Calculated properties

| Crystal | Space group | Functional | E_f [eV atom⁻¹] |
|---|---|---|---|
| ordered Ga0.75Al0.25Sb | P3m1 | r2SCAN meta-GGA | -0.23 |
| Mg3ScGaO6 | R3m | DFT-LDA | -3.05 |